DFT results

CsTlSeO3 (P-3m1, No. 164)
functional: DFT-r2SCAN
distance to the next valence band: 0.57 eV

Na5SnAs3 (P21/c, No. 14)
functional: DFT-r2SCAN
distance to the next valence band: 0.00 eV

C10H5BrO3 (P-1)
functional: r2SCAN+rVV10
distance to the next valence band: 0.02 eV

C8H8Cl2N2 (P21/c, No. 14)
functional: r2SCAN+rVV10
distance to the next valence band: 0.00 eV